| formula | case | theory | remark | binding energy (positive if bound) relative to 2 separate atoms of interstitial H 6.6 Å into the Si0.75Ge0.25 (Fermi level at the VBM of Si0.75Ge0.25) [eV] |
|---|---|---|---|---|
| Si vacancy with added 2 H near the interface of HfO2/SiO2 on Si0.75Ge0.25(001) strained to Si | 3.1 Å into the Si0.75Ge0.25 from interface 1, the upper (001) face of Si0.75Ge0.25 against SiO2 | r2SCAN | one site in one model; not checked against measurements | 4.29 |